First-principles data

With HSE06, we obtain for Hg2SSe (I41/amd, No. 141) (at 2 GPa) a near-Fermi-level density of states (DOS, window half-width ≈ 0.2 eV) of 0.363 states/eV per atom.

Calculations on InTi2C MAX phase (+3.6% equibiaxial strain in (10-10), other strain components zero) with r2SCAN yield a near-Fermi-level density of states (DOS, window half-width ≈ 0.2 eV) of 0.310 states/eV per atom and a half-trace of the in-plane stress tensor (compression negative) of 10.08 GPa.